DFT results

At the r2SCAN+rVV10//rev-vdW-DF2 level, silicon-assisted abstraction MoO2Cl2* + Si* → MoO2Cl* + SiCl* on Mo(110) precovered with 16.9 Si per nm² (A = 1.12 nm²) (remark: the same calculation in rev-vdW-DF2 missed its lab check on clean surfaces' barriers; the surface itself rearranges; the layer rearranges into a higher form than its reference, and a lower one may exist; a ligand has nearly left the adsorbed molecule) shows an activation barrier from the separately adsorbed reactants of 0.78 eV.
According to optB88-vdW//rev-vdW-DF2, the elementary step cyclo[C(C(CH)(CH3))CCHC(CH3)(O)CHCH]* + O* -> cyclo[C(C(C)(CH3))CCHC(CH3)(O)CHCH]* + OH* on the Ru(10-11) surface (remark: the same calculation in rev-vdW-DF2 missed its lab check) has an activation barrier from the separately adsorbed reactants of 1.83 eV.